When Cd₄HgSeTe₄ (I4mm) is calculated with PBEsol, the formation energy from the elements is -0.25 eV per atom.
We ran optB86b-vdW on Ni₂Cu₇Sn₃ (Imm2) (remark: doubtful: it includes the strain energy of another functional's geometry) and found that its formation energy from the elements is -0.03 eV per atom.
We ran r2SCAN on EuMg₂La (Fm3̄m) and found that its formation energy from the elements is -0.11 eV per atom.
We ran r2SCAN on Co3Cu3Sn2 (Pm) (remark: doubtful: the cell isn't fully relaxed) and found that its formation energy from the elements is 0.16 eV per atom.
We ran r2SCAN on Cs2RuCl5Br (I4mm) and found that its formation energy from the elements is -1.49 eV per atom.
We ran PBEsol on Hg₂Zn₃S₂Se₃ (Imm2) and found that its formation energy from the elements is -0.50 eV per atom.
We ran PBE+U on Ag₂FeV₃O₁₀ (Pm) and found that its formation energy from the elements is -1.80 eV per atom.
We ran PBEsol on GeSi₅ (Fmm2) and found that its formation energy from the elements is 0.11 eV per atom.
We ran PBEsol on Re₃Fe₂Co₃ (Pm) and found that its formation energy from the elements is 0.06 eV per atom.
We ran SevenNet-l3i5 (machine-learned potential) on Tl2MnSiS4 (I-42m) and found that its formation energy from the elements is -0.57 eV per atom.
When Fe₂Pt₃Pd₇ (C2/m) is calculated with SevenNet-l3i5 (machine-learned potential), the formation energy from the elements is -0.09 eV per atom.
We ran HSE06 on V₈CrMo (C2/m) (remark: doubtful: it relaxed to a cell whose proportions differ from the given one's by over 8%) and found that its formation energy from the elements is 0.04 eV per atom.